First-principles data

At the RPBE//rev-vdW-DF2 level, the H-transfer step from adsorbed SiH$_2$Cl$_2$ to the Mo(321) surface, SiH$_2$Cl$_2$* → SiHCl$_2$* + H* (remark: not checked against measurements) shows a reaction energy at infinite separation of the adsorbed species of -2.62 eV.
At the optB88-vdW//rev-vdW-DF2 level, the reaction W(cyclo[CCHCHCHCH])(Cp)* → W(Cp)* + cyclo[CCHCHCHCH]* on W(110) (remark: this method puts whole depositions too far uphill) shows a reaction energy at infinite separation of the adsorbed species of 0.55 eV.
At the RPBE//r²SCAN+rVV10 level, the etch step XeF2(g) → F (on 3 Ag) + XeF (on 2 Ag) (XeF2 breaking its Xe-F bond) on uncovered Ag(111) surface (in-plane supercell area: 1.15 nm2) (remark: not checked against measurements) shows a product energy with respect to the separated reactants of -0.86 eV.
At the rev-vdW-DF2 level, the reaction of adsorbed Cp with adsorbed atomic O to form adsorbed cyclo[CCHCHCHCH] and adsorbed OH on Rh(211) (remark: not checked against measurements) shows a reaction energy at infinite separation of the adsorbed species of 0.01 eV.
According to RPBE//rev-vdW-DF2, cyclo[C(CH$_2$CH)CH(O)CHCHCHCH]_ad + O_ad → cyclo[C(CHCH)CH(O)CHCHCHCH]_ad + OH_ad on the (10$\bar{1}$1) surface of Ru (remark: not checked against measurements) has a reaction energy at infinite separation of the adsorbed species of 0.16 eV.
At the r²SCAN+rVV10 level, the reaction O-H* + CoCp2 → O-Co(C5H5)* + CpH (first ligand exchange) on α-cristobalite SiO2(101) with 4.9 single silanols per nm² (1.63 nm² cell) (remark: not checked against measurements; its electronic state is in doubt) shows an energy of reaction between isolated reactants and isolated products of 0.93 eV, an energy of reaction from isolated reactants to isolated products, at the best site identified of 0.54 eV and an E$_{des}$ of the gaseous product of 1.30 eV.
At the r²SCAN+rVV10 level, the reaction Ru(chd)(CO)3 → Ru(chd)(CO)2* + CO (Ru(chd)(CO)3 = tricarbonyl(1,3-cyclohexadiene)ruthenium) at a full inhibitor layer of acetylacetone (enol) (bound by Hacac + NH2* → C5H7O2* + NH3; 3.4 per nm²), less one molecule per cell, on amorphous Si3N4 with 4.3 NH2 and 4.3 NH per nm² (1.16 nm² cell) (remark: not checked against measurements; its edge-sharing tetrahedra may be unusually reactive; one patch of a glass that a learned potential made; the slab has a lower form) shows a reaction energy from the separated reactants to the adsorbed products of 1.62 eV and a ΔE, separated reactants → separated products of 1.53 eV.
According to optB88-vdW//rev-vdW-DF2, the reaction Mo(NH3)(Cp)* → Mo(Cp)* + NH3* on Mo/N-terminated β-Mo2N(001) (remark: this method puts whole depositions too far uphill; the program warned about an electronic state) has a reaction energy at infinite separation of the adsorbed species of -0.74 eV.